r²SCAN + SOC run on Rh2MnMgC (P4/mmm) finished: orbital moment of Mn for c-axis magnetisation = 0.014 μB, orbital moment of C for c-axis magnetisation = 0.002 μB, local orbital moment on Mn for spin quantisation along the a axis = 0.021 μB, local orbital moment on C for spin quantisation along the a axis = -0.001 μB
r²SCAN + SOC run on Fe6GeSi (P4/mmm) finished: orbital moment of Si for c-axis magnetisation = -0.003 μB, local orbital moment on Si for spin quantisation along the a axis = -0.003 μB
r²SCAN + SOC run on TcZn3Tl2F12 (R-3m) finished: orbital moment of Tc for c-axis magnetisation = -0.053 μB, local orbital moment on Tc for spin quantisation along the a axis = -0.052 μB
r²SCAN + SOC run on La3MnInS7 (P63) finished: orbital moment of Mn for c-axis magnetisation = 0.007 μB, local orbital moment on Mn for spin quantisation along the a axis = 0.007 μB
r²SCAN + SOC run on Ga5Ru6Cr (Cmmm) finished: Cr orbital magnetic moment (spin quantization axis along b) = -0.005 μB, orbital moment of Cr for c-axis magnetisation = -0.001 μB
r²SCAN + SOC run on Zn3Pd12Mn (P4/mmm) finished: orbital moment of Mn for c-axis magnetisation = 0.015 μB, orbital magnetic moment of manganese with spins along [110] = 0.015 μB
r²SCAN + SOC run on Pt6CrZr (P4/mmm) finished: orbital moment of Cr for c-axis magnetisation = 0.074 μB, orbital magnetic moment of chromium with spins along [110] = 0.083 μB
r²SCAN + SOC run on Ca2CrF8 (P-1) finished: orbital moment per Cr atom for M ∥ [1 0.61 0.51] = -0.048 μB, orbital moment per Cr atom for M ∥ [−0.85 1 −0.30] = -0.037 μB
r²SCAN + SOC run on CrFr4Te4 (I-42m) finished: orbital magnetic moment of chromium with spins along [110] = -0.014 μB, orbital magnetic moment of tellurium with spins along [110] = 0.013 μB, orbital magnetic moment of chromium with spins along [1 −1 0] = -0.014 μB, orbital magnetic moment of tellurium with spins along [1 −1 0] = 0.013 μB
r²SCAN + SOC run on LaFePdSi2 (I-4m2) finished: orbital magnetic moment of iron with spins along [1 −1 0] = 0.078 μB, orbital magnetic moment of iron with spins along [110] = 0.076 μB
r²SCAN + SOC run on PtIrRhV (Pmmm) finished: local orbital moment on Rh for spin quantisation along the a axis = 0.014 μB, local orbital moment on Ir for spin quantisation along the a axis = 0.042 μB, local orbital moment on Pt for spin quantisation along the a axis = 0.018 μB, orbital moment of V for c-axis magnetisation = -0.018 μB, orbital moment of Rh for c-axis magnetisation = 0.019 μB
r²SCAN + SOC run on Li3CaMnN3 (R-3) finished: orbital moment of Mn for c-axis magnetisation = -0.008 μB, local orbital moment on Mn for spin quantisation along the a axis = -0.008 μB
r²SCAN + SOC run on ZnIr6Co (C2/m) finished: Co orbital magnetic moment (spin quantization axis along b) = 0.051 μB, orbital moment per Co atom for M ∥ [1 0 0.52] = 0.048 μB
r²SCAN + SOC run on Ga2FeNb6 (P-62m) finished: orbital moment of Fe for c-axis magnetisation = 0.028 μB
r²SCAN + SOC run on Zn2PtMn (I4/mmm) finished: local orbital moment on Mn for spin quantisation along the a axis = 0.016 μB, orbital moment per Mn atom for M ∥ [0 1 −0.10] = 0.020 μB
r²SCAN + SOC run on MoK2F6 (P-3m1) finished: orbital moment of Mo for c-axis magnetisation = -0.058 μB, orbital moment of F for c-axis magnetisation = 0.002 μB, local orbital moment on Mo for spin quantisation along the a axis = -0.147 μB, local orbital moment on F for spin quantisation along the a axis = -0.002 μB
r²SCAN + SOC run on IrCo3Sc2 (R-3m) finished: orbital moment of Sc for c-axis magnetisation = -0.026 μB, orbital moment of Ir for c-axis magnetisation = 0.060 μB, local orbital moment on Sc for spin quantisation along the a axis = -0.023 μB, local orbital moment on Ir for spin quantisation along the a axis = 0.060 μB
r²SCAN + SOC run on Al3Cr (I4/mmm) finished: orbital moment of Cr for c-axis magnetisation = -0.007 μB, local orbital moment on Cr for spin quantisation along the a axis = -0.006 μB
r²SCAN + SOC run on Mn3MgC (P4mm) finished: orbital moment of C for c-axis magnetisation = -0.003 μB, local orbital moment on C for spin quantisation along the a axis = 0.000 μB
r²SCAN + SOC run on Zr4MnFe3 (P4/mmm) finished: local orbital moment on Mn for spin quantisation along the a axis = -0.005 μB
r²SCAN + SOC run on MnGeOS (P4/nmm) finished: orbital moment of Mn for c-axis magnetisation = -0.004 μB, orbital moment of Ge for c-axis magnetisation = -0.011 μB, local orbital moment on Mn for spin quantisation along the a axis = 0.001 μB
r²SCAN + SOC run on Mn4LaSi2 (Cmmm) finished: orbital moment of La for c-axis magnetisation = -0.010 μB, local orbital moment on La for spin quantisation along the a axis = -0.010 μB
r²SCAN + SOC run on CrFeCo2 (Imm2) finished: local orbital moment on Cr for spin quantisation along the a axis = -0.007 μB, local orbital moment on Fe for spin quantisation along the a axis = 0.045 μB, Cr orbital magnetic moment (spin quantization axis along b) = -0.009 μB, Fe orbital magnetic moment (spin quantization axis along b) = 0.045 μB
r²SCAN + SOC run on ZrMnCsSe3 (Cmcm) finished: Mn orbital magnetic moment (spin quantization axis along b) = 0.025 μB, Zr orbital magnetic moment (spin quantization axis along b) = -0.027 μB, local orbital moment on Mn for spin quantisation along the a axis = 0.026 μB, local orbital moment on Zr for spin quantisation along the a axis = -0.024 μB